With r²SCAN+rVV10, we obtain for the reaction Et* + H* → C2H6 (ligand's removal by adsorbed hydrogen; following C2H6 → Et* + H*) on clean Cu(111) (0.88 nm² surface cell) a d(H–C) at the TS (bond formed) of 1.77 Å, a TS bond length r(H–Cu), shortest of 3 bonds broken in the reaction of 1.82 Å, a TS bond length r(H–Cu), longest of 3 bonds broken in the reaction of 3.19 Å, a TS bond length r(C–Cu), shortest of 3 bonds broken in the reaction of 2.15 Å, a TS bond length r(C–Cu), longest of 3 bonds broken in the reaction of 3.57 Å and a lower bound on the imaginary frequency of the transition state of 807 cm⁻¹.

With r²SCAN+rVV10, we obtain for the reaction O-H* + O-AlMe(OiPr)* → (O)2Al(OiPr)* + CH4 (later ligand exchange; following O-H* + AlMe2(OiPr) → O-AlMe(OiPr)* + CH4; the grafted Al is bonded to one O and one OH of the surface) on monoclinic HfO<sub>2</sub>(-111) ALD starting surface with 2.3 terminal hydroxyls and 2.3 bridging hydroxyls (OH) per nm² (1.31 nm² surface cell) a d(H–C) at the TS (bond formed) of 1.40 Å, a TS bond length of the O–H bond that is cleaved of 1.30 Å, a TS bond length of the Al–C bond that is cleaved of 2.10 Å and a lower bound on the imaginary frequency of the transition state of 1360 cm⁻¹.

Calculations on the reaction Si-H* + BMe3 → Si-BMe2* + CH4 (ligand exchange on a hydrogen-ended surface) on Si(100)-(2×1), with one H on each dimer atom (1.18 nm² cell) with r²SCAN+rVV10 yield a TS bond length of the new H-C bond of 1.43 Å, a TS bond length of the new B-Si bond of 2.18 Å, a TS bond length of the scissile Si-H bond of 1.90 Å, a TS bond length of the scissile B-C bond of 1.81 Å and a lower bound on the imaginary frequency of the transition state of 890 cm⁻¹.

Calculations on the reaction NH3(g) + CH3* → NH2* + CH4(g) (exchange with a surface group; the molecule's H atom bonds to the surface group's C atom, and the rest of the molecule stays on the surface) at a surface Ga atom on otherwise clean GaN(10-10) at ε<sub>∥</sub> = +1.5% (neighbouring N atom carrying H, lateral cell area 1.35 nm²) with r²SCAN+rVV10 yield a d(H–C) at the TS (bond formed) of 1.28 Å, a TS bond length of the N–H bond that is cleaved of 1.56 Å, a TS bond length of the Ga–C bond that is cleaved of 2.22 Å and a lower bound on the imaginary frequency of the transition state of 856 cm⁻¹.

Calculations on the reaction O-SnMe3* + H2O → O-SnMe2(OH)* + CH4 (co-reactant's ligand exchange; following O-H* + SnMe4 → O-SnMe3* + CH4; the grafted Sn is bonded to one O of the surface) on hydroxylated β-Ga2O3(010), with 5.8 terminal OH and 5.8 bridging OH per nm² (1.37 nm² cell) with r²SCAN+rVV10 yield a d(H–C) at the TS (bond formed) of 1.29 Å, a d(Sn–O) at the TS (bond formed) of 2.95 Å, a TS bond length of the O–H bond that is cleaved of 1.39 Å, a TS bond length of the Sn–C bond that is cleaved of 2.37 Å and a lower bound on the imaginary frequency of the transition state of 842 cm⁻¹.

With r²SCAN+rVV10, we obtain for the reaction O-H* + CoCp(CO)2 → O-Co(CO)2* + CpH (first ligand exchange) on hydroxylated α-Al<sub>2</sub>O<sub>3</sub> substrate, (0001) face, bridging OH site density 15.3 nm⁻² (1.37 nm² surface cell) a d(H–C) at the TS (bond formed) of 1.23 Å, a d(Co–O) at the TS (bond formed) of 2.36 Å, a TS bond length of the O–H bond that is cleaved of 1.43 Å, a TS bond length r(Co–C), shortest of 5 bonds broken in the reaction of 2.03 Å, a TS bond length r(Co–C), longest of 5 bonds broken in the reaction of 2.46 Å and a lower bound on the imaginary frequency of the transition state of 437 cm⁻¹.